{"compound": "bixbyite In2O3", "system": "(Si_In–N_O) defect complex, charge +1, spin 1/2, on the In site with 6 O at a mean 2.19 Å, about C1 symmetry, nucleus: In with 1 N at 2.12 Å and 4 O at 2.17 to 2.22 Å, 2.12 Å from the atom with the most spin", "method": "r2SCAN on HSE06 geometries", "remark": "this charge is never the stable one; the isotropic part lacks core polarization", "isotropic ¹¹⁵In hyperfine coupling a [MHz]": -266, "axial ¹¹⁵In hyperfine coupling b (A∥ = a + 2b) [MHz]": -3.97}
{"compound": "gas-phase dissociative electron attachment e⁻ + MgCp(SH) → MgCp + SH⁻", "method": "r2SCAN-D4//ωB97X-D3(BJ)", "remark": "not checked against measurements", "thermochemical threshold energy at 0 K [eV]": 1.33}
{"compound": "perovskite phase of CaTiO3", "system": "(001) film clamped to the lattice of SrMoO3, space group Pmn21", "method": "DD-PBE0 on r2SCAN+rVV10 geometries", "remark": "not checked against measurements", "theoretical band gap [eV]": 4.60}
{"compound": "InGaZnO4 (amorphous, 6.9 surface OH per nm²)", "system": "surface In atom (bonded to 4 O, and to 2 F of the adsorbate; 1.3 Å below the adsorbate-free surface's top heavy atom) beside intact adsorbed WF6, coverage 0.86 per nm²", "method": "r2SCAN ΔSCF on r2SCAN+rVV10 geometries", "remark": "its lab check passed, but had no case like this; one small patch, and a learned potential made the glass; the surface is metastable, as it has a lower form; a bond of the surface opens", "core-level In 3d5/2 binding-energy shift (relative to the substrate's own line) [eV]": 0.80, "initial-state part of the In 3d5/2 shift (relative to the substrate's own line) [eV]": 0.43, "final-state (screening) part of the In 3d5/2 shift (relative to the substrate's own line) [eV]": 0.37}
{"compound": "Pd at the Σ3 (112)[1-10] symmetric tilt grain boundary of bcc Mo", "system": "one solute atom per 0.73 nm²", "method": "RPBE", "remark": "only its sign in r2SCAN was checked against measurements", "Rice-Wang change in the work of separation per solute atom (negative if embrittling) (solute left where the cleavage finds it) [eV]": -0.92}
{"compound": "gas-phase dissociative ionization e⁻ + NEt → H2CN⁺ (rearranged) + CH3 + 2 e⁻", "system": "parent molecule: ethylnitrene", "method": "CCSD(T)//ωB97X-D3(BJ)", "remark": "not checked against measurements", "thermochemical threshold energy at 0 K [eV]": 8.26}
{"compound": "pristine NiSi(010) in the Pnma setting with b as the smallest lattice parameter", "system": "O atom (bonded to C, and to Si of the surface; accepting an H bond from O) of intact adsorbed acetylacetone (enol), coverage 0.89 per nm²", "method": "PBEsol ΔSCF on r2SCAN+rVV10 geometries", "remark": "not checked against measurements; the thin slab distorts; the surface is metastable, as it has a lower form", "core-level O 1s binding-energy shift (relative to O bonded to C in gaseous Hacac, after adding the adsorbate-free surface's work function) [eV]": -0.12}
{"compound": "Al(CH3)F2 adsorbed on Ru(0001)", "method": "detailed balance with unit sticking on RPBE//rev-vdW-DF2", "remark": "the same calculation in rev-vdW-DF2 missed its lab check on binding energies; some starts fell apart, so it may be short-lived", "log10 of the desorption rate constant in s⁻¹ (200 °C)": 11.4, "log10 of the desorption rate constant in s⁻¹ (300 °C)": 12.3, "log10 of the desorption rate constant in s⁻¹ (400 °C)": 13.0}
{"compound": "BuPO3H2 adsorbed on amorphous SiO2 with 4.1 OH per nm²", "system": "coverage 0.69 per nm², intact", "method": "ωB97M-V//r2SCAN+rVV10", "remark": "the same calculation in r2SCAN+rVV10 missed its lab check; one small patch, and a learned potential made the glass; the surface is metastable, as it has a lower form", "adsorption energy (negative if bound) [eV]": -1.61}
{"compound": "the reaction CH2OH* → CH2* + OH* on Ru/Si-terminated CsCl-type RuSi(110)", "method": "r2SCAN+rVV10//rev-vdW-DF2", "remark": "the same calculation in rev-vdW-DF2 missed its lab check", "activation barrier from the adsorbed reactant [eV]": 0.46}
{"compound": "amorphous InGaZnO_x (In/Ga/Zn molar ratio 1/3/2)", "system": "Zn atom (bonded to 4 O; 3.34 Å from the defect) at interstitial H (charge +1; as a hydroxyl; nearest metals Zn at 2.4 Å, In at 2.5 Å, In at 2.8 Å, Ga at 2.9 Å and Zn at 2.9 Å)", "method": "HSE06 on r2SCAN geometries", "remark": "such values missed their lab check; a learned potential made the glass", "quadrupole coupling C_Q of ⁶⁷Zn [MHz]": 17.0}
{"compound": "TaPd2", "space_group": "Immm", "method": "TASK", "remark": "not checked against measurements", "Fermi surface area summed over both spins [Å⁻²]": 31.6, "mean Fermi velocity [×10⁵ m/s]": 6.44, "density of states at the Fermi level [states/(eV atom)]": 0.532}
{"compound": "the reaction Mo(NH)F3* → Mo(HF)NF2* on Mo/N-terminated β-Mo2N(001)", "method": "harmonic transition-state theory on r2SCAN+rVV10//rev-vdW-DF2", "remark": "the same calculation in rev-vdW-DF2 missed its lab check on barriers", "log10 of the forward rate constant in s⁻¹ (200 °C)": -9.5, "log10 of the forward rate constant in s⁻¹ (300 °C)": -5.5, "log10 of the forward rate constant in s⁻¹ (400 °C)": -2.7, "log10 of the backward rate constant in s⁻¹ (300 °C)": 10.2}
{"compound": "the gas-phase ion-pair formation e⁻ + Ta(O)H2 → Ta(O)H⁺ + H⁻ + e⁻", "method": "r2SCAN-D4//ωB97X-D3(BJ)", "remark": "not checked against measurements; a ground state's spin is unsure", "thermochemical threshold energy at 0 K [eV]": 10.38}
{"compound": "a-Al2O3 with an OH site density of 7.2 sites/nm²", "system": "reaction MoCl5 → MoCl4* + Cl* at a full inhibitor layer of phenol (bound by phenol + OH* → C6H5O* + H2O; 3.6 per nm²), less one molecule per cell,, 1.11 nm² cell", "method": "optB88-vdW//r2SCAN+rVV10", "remark": "not checked against measurements; one patch of a glass that a learned potential made; the slab has a lower form", "reaction energy (from the separated reactants to the adsorbed products) [eV]": -0.57}
{"compound": "polar orthorhombic (Pca21) ZrO2 with La on 3.12% of the cation sites and Nb on 3.12% of the cation sites", "system": "stress-free, one quasi-random Zr30LaNbO64 cell, uniform polarization reversal with the polar and spacer layers swapping roles", "method": "HSE06 on r2SCAN+rVV10 geometries", "remark": "not checked against measurements; the band's highest image may be no saddle; may be too low, as this method's own top may lie elsewhere; another path to the same state is lower", "switching barrier [meV per formula unit]": 39.1}